Compound	Space group	Method	Remark	Result
hexagonal rhodium boride (Rh5B4)	P6_3/mmc, No. 194	optB88-vdW//rev-vdW-DF2	not checked against measurements; has imaginary modes	Gibbs free energy of formation at 200 °C (harmonic approximation) -0.367 eV atom⁻¹; Gibbs free energy of formation at 300 °C (harmonic approximation) -0.372 eV atom⁻¹; Gibbs free energy of formation at 400 °C (harmonic approximation) -0.377 eV atom⁻¹
cementite-type Pd3P	-	RPBE//rev-vdW-DF2	not checked against measurements; counts from a falsely ferromagnetic state of an element	ΔGf(200 °C) in the harmonic approximation, relative to solid Pd and black P -0.502 eV atom⁻¹; ΔGf(300 °C) in the harmonic approximation, relative to solid Pd and black P -0.505 eV atom⁻¹; ΔGf(400 °C) in the harmonic approximation, relative to solid Pd and black P -0.508 eV atom⁻¹
rock salt ZrN	Fm-3m, No. 225	RPBE//rev-vdW-DF2	not checked against measurements	formation free energy at 200 °C including harmonic vibrational contributions, with solid Zr and N2 gas at 1 bar as reference states -1.311 eV atom⁻¹; formation free energy at 300 °C including harmonic vibrational contributions, with solid Zr and N2 gas at 1 bar as reference states -1.262 eV atom⁻¹; formation free energy at 400 °C including harmonic vibrational contributions, with solid Zr and N2 gas at 1 bar as reference states -1.215 eV atom⁻¹
Nb5B6	Cmmm	RPBE//rev-vdW-DF2	not checked against measurements	Gibbs free energy of formation at 200 °C (harmonic approximation) -0.779 eV atom⁻¹; Gibbs free energy of formation at 300 °C (harmonic approximation) -0.775 eV atom⁻¹; Gibbs free energy of formation at 400 °C (harmonic approximation) -0.771 eV atom⁻¹